Calculated properties

formula, system, method, "min. d(C–Nb), adsorbate C to surface Nb [angstrom]", "min. d(N–Nb), adsorbate N to surface Nb [angstrom]", maximum change in C–N bond length upon adsorption [angstrom], largest change in C-C bond length on adsorption [angstrom], maximum change in C–H bond length upon adsorption [angstrom]
adsorbed pyridine on the bare Nb(110) surface, "coverage 0.81 × 10¹⁴ cm⁻², molecular state", r2SCAN+rVV10, 2.28, 2.06, 0.113, 0.106, 0.015